Computed values

Compound & System & Functional & Remark & Result \\
\hline
amorphous In-Ga-Zn oxide (In:Ga:Zn = 10:1:1) & O atom (bonded to 3 In and 1 Zn at 1.98 to 2.17 Å), defect-free, quenched sample 7 & LAK on r²SCAN geometries & such values missed their lab check; a learned potential made the glass & nuclear quadrupole coupling constant C_Q of ¹⁷O 1.20 MHz \\
a-In–Ga–Zn–O with cation ratio In:Ga:Zn = 2:1:3 & O atom (bonded to 2 Ga and 1 Zn; 3.45 Å from the defect) at an O vacancy (charge 0; the missing O was bonded to 2 In, 1 Ga and 1 Zn; nearest metals In at 1.7 Å, Zn at 1.9 Å, Ga at 2.1 Å, In at 2.7 Å and Zn at 3.7 Å) & HSE06 on r²SCAN geometries & such values missed their lab check; a learned potential made the glass & nuclear quadrupole coupling constant C_Q of ¹⁷O -4.12 MHz \\
a-In–Ga–Zn–O with cation ratio In:Ga:Zn = 1:2:1 & O atom (bonded to 2 In, 1 Ga and 1 Zn at 1.87 to 2.50 Å), defect-free, quenched sample 6 & r²SCAN with semicore states & such values missed their lab check; a learned potential made the glass; the sign means little, as η is near 1 & nuclear quadrupole coupling constant C_Q of ¹⁷O 2.53 MHz \\
indium gallium oxide (amorphous, 1 In per 1 Ga) & O atom (bonded to 2 In and 1 Ga; 2.83 Å from the defect) at an O vacancy with one H 2.6 Å away (charge -1; as H on metal; the missing O was bonded to 2 In and 1 Ga; the metals nearest to the vacant site are Ga at 1.6 Å, In at 1.9 Å, In at 2.0 Å, Ga at 3.6 Å and In at 3.7 Å) & LAK on r²SCAN geometries & such values missed their lab check; a learned potential made the glass; metals trap two of the electrons, and in HSE06 such forms are almost never as stable as charge +1 & nuclear quadrupole coupling constant C_Q of ¹⁷O 4.85 MHz \\
a-In–Ga–Zn–O with cation ratio In:Ga:Zn = 3:1:1 & O atom (bonded to 2 In and 1 Ga; 3.24 Å from the defect) at an O vacancy (charge +2; the missing O was bonded to 4 In; nearest metals In at 2.2 Å, In at 2.4 Å, In at 2.5 Å, In at 2.8 Å and Zn at 3.3 Å) & LAK on r²SCAN geometries & such values missed their lab check; a learned potential made the glass; includes a lasting rearrangement of the glass & nuclear quadrupole coupling constant C_Q of ¹⁷O 3.29 MHz \\
amorphous In-Ga-Zn oxide (In:Ga:Zn = 1:3:2) & O atom (bonded to 2 Ga and 1 Zn at 1.80 to 2.00 Å), defect-free, quenched sample 6 & r²SCAN with semicore states & such values missed their lab check; a learned potential made the glass; the sign means little, as η is near 1 & nuclear quadrupole coupling constant C_Q of ¹⁷O 5.48 MHz \\
a-In–Ga–Zn–O with cation ratio In:Ga:Zn = 3:1:2 & O atom (bonded to 2 In and 1 Zn; 3.45 Å from the defect) at an O vacancy with one H 4.0 Å away (charge -1; as H on metal; the missing O was bonded to 2 In and 2 Zn; the metals nearest to the vacant site are In at 1.3 Å, In at 1.7 Å, In at 2.8 Å, Zn at 3.8 Å and Ga at 3.8 Å) & r2SCAN meta-GGA & such values missed their lab check; a learned potential made the glass; metals trap two of the electrons, and in HSE06 such forms are almost never as stable as charge +1 & nuclear quadrupole coupling constant C_Q of ¹⁷O 2.79 MHz; electric field gradient asymmetry parameter 0.51 \\
gallium zinc oxide (amorphous, 5 Ga per 1 Zn) & O atom (bonded to 4 Ga; 3.18 Å from the defect) at interstitial H (charge +1; as a hydroxyl; nearest metals Ga at 2.3 Å, Ga at 2.4 Å, Ga at 2.7 Å, Ga at 2.9 Å and Ga at 3.1 Å) & HSE06 on r²SCAN geometries & such values missed their lab check; a learned potential made the glass; the sign means little, as η is near 1 & nuclear quadrupole coupling constant C_Q of ¹⁷O -2.94 MHz \\
indium zinc oxide (amorphous, 2 In per 1 Zn) & O atom (bonded to 3 In and 1 Zn; 3.77 Å from the defect) at an O vacancy (charge 0; the missing O was bonded to 3 In and 1 Zn; nearest metals In at 2.0 Å, In at 2.1 Å, In at 2.5 Å, Zn at 2.8 Å and In at 3.0 Å) & r2SCAN meta-GGA & such values missed their lab check; a learned potential made the glass; it may ionize in a larger cell & nuclear quadrupole coupling constant C_Q of ¹⁷O 2.10 MHz; electric field gradient asymmetry parameter 0.78 \\
amorphous In-Ga oxide (In:Ga = 1:5) & O atom (bonded to 2 In and 2 Ga at 1.90 to 2.27 Å), defect-free, quenched sample 6 & LAK on r²SCAN geometries & such values missed their lab check; a learned potential made the glass & nuclear quadrupole coupling constant C_Q of ¹⁷O -3.59 MHz \\
amorphous In-Ga oxide (In:Ga = 1:2) & O atom (bonded to 3 Ga; 3.85 Å from the defect) at interstitial H (charge -1; as H on metal; nearest metals Ga at 1.7 Å, In at 2.1 Å, Ga at 2.5 Å, Ga at 3.1 Å and Ga at 3.4 Å) & r2SCAN meta-GGA & such values missed their lab check; a learned potential made the glass; usually not the lowest form at this charge & nuclear quadrupole coupling constant C_Q of ¹⁷O 5.92 MHz; electric field gradient asymmetry parameter 0.21 \\
amorphous In-Ga-Zn oxide (In:Ga:Zn = 3:2:1) & O atom (bonded to 1 In and 2 Ga; 3.03 Å from the defect) at an O vacancy (charge +2; the missing O was bonded to 1 In and 2 Ga; nearest metals In at 1.9 Å, Ga at 2.2 Å, Ga at 2.7 Å, Ga at 3.4 Å and Ga at 3.5 Å) & HSE06 on r²SCAN geometries & such values missed their lab check; a learned potential made the glass; includes a lasting rearrangement of the glass & nuclear quadrupole coupling constant C_Q of ¹⁷O 4.10 MHz \\
a-In–Ga–Zn–O with cation ratio In:Ga:Zn = 1:4:1 & O atom (bonded to 3 Ga; 1.70 Å from the defect) at an O vacancy holding two H (charge +2; as one H on metal and a hydroxyl; the missing O was bonded to 3 Ga; nearest metals Ga at 1.5 Å, Zn at 2.9 Å, Ga at 3.0 Å, Ga at 3.0 Å and Ga at 3.0 Å) & r2SCAN meta-GGA & such values missed their lab check; a learned potential made the glass; includes a lasting rearrangement of the glass; the sign means little, as η is near 1 & nuclear quadrupole coupling constant C_Q of ¹⁷O -4.14 MHz; electric field gradient asymmetry parameter 0.94 \\
a-InGaZnO$_4$ at a low density of 4.75 g/cm³ & O atom (bonded to 2 In, 1 Ga and 1 Zn; 3.53 Å from the defect) at two interstitial H from a split H2 (charge 0; as one H on metal and a hydroxyl; the metals nearest to either H are Zn at 1.9 Å, In at 1.9 Å, Ga at 2.4 Å, In at 2.5 Å and Zn at 3.2 Å) & HSE06 on r²SCAN geometries & such values missed their lab check; a learned potential made the glass & nuclear quadrupole coupling constant C_Q of ¹⁷O 2.06 MHz \\
gallium zinc oxide (amorphous, 1 Ga per 2 Zn) & O atom (bonded to 1 Ga and 3 Zn; 3.24 Å from the defect) at an O vacancy (charge 0; the missing O was bonded to 2 Ga and 2 Zn; nearest metals Ga at 1.5 Å, Zn at 1.5 Å, Ga at 1.9 Å, Zn at 2.9 Å and Ga at 3.5 Å) & r2SCAN meta-GGA & such values missed their lab check; a learned potential made the glass & nuclear quadrupole coupling constant C_Q of ¹⁷O 2.79 MHz; electric field gradient asymmetry parameter 0.33 \\
amorphous In-Ga-Zn oxide (In:Ga:Zn = 5:1:6) & O atom (bonded to 1 In and 3 Zn; 3.26 Å from the defect) at an O vacancy with one H 3.2 Å away (charge -1; as H on metal; the missing O was bonded to 1 In, 1 Ga and 1 Zn; the metals nearest to the vacant site are In at 1.7 Å, In at 2.0 Å, In at 2.3 Å, Zn at 2.3 Å and Zn at 3.7 Å) & LAK on r²SCAN geometries & such values missed their lab check; a learned potential made the glass; the structure isn't a minimum in HSE06; metals trap two of the electrons, and in HSE06 such forms are almost never as stable as charge +1 & nuclear quadrupole coupling constant C_Q of ¹⁷O 2.15 MHz \\
indium zinc oxide (amorphous, 1 In per 2 Zn) & O atom (neighbours Zn at 1.98 Å (which has 4 O), Zn at 2.01 Å (3 O), In at 2.14 Å (6 O), In at 2.15 Å (6 O); 2.64 Å from the defect) at an O vacancy holding one H (charge -1; as H on metal; the missing O was bonded to 4 Zn; nearest metals Zn at 1.7 Å, Zn at 1.7 Å, Zn at 1.9 Å, Zn at 2.3 Å and Zn at 3.2 Å) & r2SCAN meta-GGA & such values missed their lab check; a learned potential made the glass; it may ionize in a larger cell; metals trap two of the electrons, and in HSE06 such forms are almost never as stable as charge +1 & nuclear quadrupole coupling constant C_Q of ¹⁷O 1.87 MHz; electric field gradient asymmetry parameter 0.39 \\
amorphous In2O3 & O atom (bonded to 4 In; 3.07 Å from the defect) at an O vacancy (charge 0; the missing O was bonded to 4 In; nearest metals In at 2.0 Å, In at 2.1 Å, In at 2.3 Å, In at 2.8 Å and In at 3.4 Å) & HSE06 on r²SCAN geometries & such values missed their lab check; a learned potential made the glass; the structure isn't a minimum in HSE06; it may ionize in a larger cell & nuclear quadrupole coupling constant C_Q of ¹⁷O 2.06 MHz \\
a-In–Ga–Zn–O with cation ratio In:Ga:Zn = 5:1:3 & O atom (bonded to 2 In and 1 Zn; 3.05 Å from the defect) at an O vacancy with one H 3.0 Å away (charge -1; as H on metal; the missing O was bonded to 1 Ga and 2 Zn; the metals nearest to the vacant site are Ga at 1.6 Å, Zn at 1.7 Å, Zn at 2.0 Å, Zn at 3.0 Å and Zn at 3.2 Å) & HSE06 on r²SCAN geometries & such values missed their lab check; a learned potential made the glass; it may ionize in a larger cell; metals trap two of the electrons, and in HSE06 such forms are almost never as stable as charge +1 & nuclear quadrupole coupling constant C_Q of ¹⁷O 5.92 MHz \\
indium zinc oxide (amorphous, 1 In per 1 Zn) & O atom (bonded to 2 In and 2 Zn; 3.82 Å from the defect) at interstitial H (charge +1; as a hydroxyl; nearest metals Zn at 2.3 Å, Zn at 2.3 Å, Zn at 2.6 Å, In at 2.6 Å and In at 2.8 Å) & r2SCAN meta-GGA & such values missed their lab check; a learned potential made the glass & nuclear quadrupole coupling constant C_Q of ¹⁷O 3.44 MHz; electric field gradient asymmetry parameter 0.51 \\
a-In–Ga–Zn–O with cation ratio In:Ga:Zn = 2:1:2 & O atom (bonded to 2 In and 1 Zn at 1.91 to 2.06 Å), defect-free, quenched sample 5 & r²SCAN with semicore states & such values missed their lab check; a learned potential made the glass & nuclear quadrupole coupling constant C_Q of ¹⁷O 4.88 MHz \\
indium gallium oxide (amorphous, 3 In per 1 Ga) & O atom (bonded to 2 In and 1 Ga at 1.85 to 2.11 Å), defect-free, quenched sample 8 & r²SCAN with semicore states & such values missed their lab check; a learned potential made the glass & nuclear quadrupole coupling constant C_Q of ¹⁷O 5.75 MHz \\
gallium zinc oxide (amorphous, 1 Ga per 1 Zn) & O atom (bonded to 2 Ga; to 2 Ga and 1 Zn without the defect; 2.90 Å from the defect) at interstitial H (charge -1; as H on metal; nearest metals Zn at 1.7 Å, Zn at 1.7 Å, Zn at 3.2 Å, Ga at 3.3 Å and Ga at 3.3 Å) & LAK on r²SCAN geometries & such values missed their lab check; a learned potential made the glass; usually not the lowest form at this charge & nuclear quadrupole coupling constant C_Q of ¹⁷O 4.03 MHz \\
indium zinc oxide (amorphous, 1 In per 3 Zn) & O atom (bonded to 4 Zn at 1.90 to 2.05 Å), defect-free, quenched sample 7 & LAK on r²SCAN geometries & such values missed their lab check; a learned potential made the glass & nuclear quadrupole coupling constant C_Q of ¹⁷O 1.59 MHz \\
indium zinc oxide (amorphous, 1 In per 5 Zn) & O atom (bonded to 1 In and 3 Zn; 2.99 Å from the defect) at an O vacancy holding one H (charge -1; as H on metal; the missing O was bonded to 1 In and 3 Zn; nearest metals Zn at 1.7 Å, Zn at 1.9 Å, In at 2.1 Å, Zn at 2.6 Å and Zn at 2.9 Å) & HSE06 on r²SCAN geometries & such values missed their lab check; a learned potential made the glass; it may ionize in a larger cell; metals trap two of the electrons, and in HSE06 such forms are almost never as stable as charge +1 & nuclear quadrupole coupling constant C_Q of ¹⁷O 2.87 MHz \\
amorphous Ga-Zn oxide (Ga:Zn = 1:5) & O atom (bonded to 1 Ga and 2 Zn; 2.72 Å from the defect) at an O vacancy (charge 0; the missing O was bonded to 2 Ga and 1 Zn; nearest metals Ga at 1.6 Å, Ga at 1.8 Å, Zn at 2.5 Å, Zn at 3.0 Å and Zn at 3.4 Å) & HSE06 on r²SCAN geometries & such values missed their lab check; a learned potential made the glass & nuclear quadrupole coupling constant C_Q of ¹⁷O 5.37 MHz \\
amorphous Ga-Zn oxide (Ga:Zn = 2:1) & O atom (bonded to 2 Ga and 1 Zn; 3.29 Å from the defect) at an O vacancy holding one H (charge +1; as H on metal; the missing O was bonded to 2 Ga and 2 Zn; nearest metals Ga at 2.2 Å, Zn at 2.4 Å, Ga at 2.4 Å, Zn at 2.6 Å and Ga at 3.5 Å) & HSE06 on r²SCAN geometries & such values missed their lab check; a learned potential made the glass & nuclear quadrupole coupling constant C_Q of ¹⁷O 4.46 MHz \\
a-In–Ga–Zn–O with cation ratio In:Ga:Zn = 4:1:1 & O atom (bonded to 2 In, 1 Ga and 1 Zn; 3.52 Å from the defect) at an O vacancy (charge 0; the missing O was bonded to 2 In, 1 Ga and 1 Zn; nearest metals Zn at 1.7 Å, Ga at 1.7 Å, In at 2.4 Å, In at 2.4 Å and Ga at 3.3 Å) & r2SCAN meta-GGA & such values missed their lab check; a learned potential made the glass & nuclear quadrupole coupling constant C_Q of ¹⁷O 2.50 MHz; electric field gradient asymmetry parameter 0.22 \\
a-In–Ga–Zn–O with cation ratio In:Ga:Zn = 2:3:1 & O atom (bonded to 1 In and 2 Ga; 3.40 Å from the defect) at an O vacancy (charge +2; the missing O was bonded to 2 Ga and 1 Zn; nearest metals Ga at 2.0 Å, Zn at 2.1 Å, Zn at 2.7 Å, Ga at 3.2 Å and Ga at 3.2 Å) & r2SCAN meta-GGA & such values missed their lab check; a learned potential made the glass; includes a lasting rearrangement of the glass; the sign means little, as η is near 1 & nuclear quadrupole coupling constant C_Q of ¹⁷O -5.53 MHz; electric field gradient asymmetry parameter 0.99 \\
indium gallium oxide (amorphous, 2 In per 1 Ga) & O atom (bonded to 1 In and 2 Ga; 3.69 Å from the defect) at interstitial H (charge -1; as a hydroxyl; nearest metals In at 2.6 Å, In at 2.8 Å, In at 2.8 Å, In at 2.8 Å and Ga at 2.8 Å) & r2SCAN meta-GGA & such values missed their lab check; a learned potential made the glass; metals trap two of the electrons, and in HSE06 such forms are almost never as stable as charge +1; includes a lasting rearrangement of the glass & nuclear quadrupole coupling constant C_Q of ¹⁷O 5.84 MHz; electric field gradient asymmetry parameter 0.14 \\
amorphous In-Ga-Zn oxide (In:Ga:Zn = 1:1:4) & O atom (bonded to 1 In and 3 Zn at 1.91 to 2.25 Å), defect-free, quenched sample 5 & LAK on r²SCAN geometries & such values missed their lab check; a learned potential made the glass & nuclear quadrupole coupling constant C_Q of ¹⁷O 3.39 MHz \\
a-In–Ga–Zn–O with cation ratio In:Ga:Zn = 2:1:1 & O atom (bonded to 2 In, 1 Ga and 1 Zn; 2.57 Å from the defect) at an O vacancy holding one H (charge -1; as H on metal; the missing O was bonded to 1 In, 1 Ga and 1 Zn; nearest metals Ga at 1.5 Å, In at 1.9 Å, Zn at 2.4 Å, Ga at 3.4 Å and Ga at 3.6 Å) & r2SCAN meta-GGA & such values missed their lab check; a learned potential made the glass; it may ionize in a larger cell; metals trap two of the electrons, and in HSE06 such forms are almost never as stable as charge +1 & nuclear quadrupole coupling constant C_Q of ¹⁷O -2.38 MHz; electric field gradient asymmetry parameter 0.53 \\